* Mg3PdZn (C2/m): r²SCAN ε_1 at 633 nm -22, ε″(633 nm) 22
* Ba2Au7Ga12 (P-3): r²SCAN plasma frequency 4.09 eV, rms band velocity at the Fermi level 5.91 ×10⁵ m/s, λ × ρ_0 18.4 ×10⁻¹⁶ Ω m², lowest plasma frequency ω_p 3.83 eV, largest principal plasma frequency 4.56 eV, resistivity scaling figure of merit ρλ for the best axis 15.1 ×10⁻¹⁶ Ω m²
* K2CeCrSe4 (P2/m): r²SCAN+rVV10 cell volume per atom 27.2 Å³ per atom
* FeNiZn2 (P4/mmm): r²SCAN E_f -0.11 eV atom⁻¹
* Y2Ir3CuGa4 (P-4m2): r²SCAN ε_1 at 633 nm -6.1, ε″(633 nm) 15
* C28H24Cd2N6O12 (P-1): r²SCAN+rVV10 nearest-neighbour Cd–O distance 2.26 Å
* Cs3AcAs2O6 (P-3m1): r²SCAN average Cs Bader charge 0.83 e, average Ac Bader charge 2.33 e, average As Bader charge 1.62 e, average O Bader charge -1.35 e
* Zr3RhGa5 (P-62m): r²SCAN Ga 4p PDOS per atom integrated over occupied states 2.3, barycentre of the filled part of the Ga 4p band referenced to the Fermi energy -3.69 eV